PBEsol + non-self-consistent spin-orbit coupling on rescaled r²SCAN geometries run on AuAl2 in Fm-3m, no. 225, freestanding (111) thin film (t = 0.35 nm), slab of 3 atomic planes cleaved to leave Al 0.87 Å above the underlying Au plane on each face, conduction along [1-21] at 300 K (remark: not checked against measurements) finished: ballistic conductance per width (Fermi level shifted by -0.2 eV) = 4.49 G₀/nm, ballistic conductance per width (Fermi level shifted by -0.1 eV) = 4.47 G₀/nm, ballistic conductance per width (Fermi level shifted by +0.1 eV) = 4.29 G₀/nm, ballistic conductance per width (Fermi level shifted by +0.2 eV) = 3.74 G₀/nm